When Ba2ZrTiO6 [Pmm2] (at 3 GPa) is calculated with PBE, the atomic volume is 14 Å^3/atom.